DFT results

[r2SCAN+rVV10] TiSiCSn (space group R3m): net spin moment = 0.13 μB per atom
[rev-vdW-DF2] Sn2SSe3 (space group P3m1, trigonal): volume = 26.0 Å³ per atom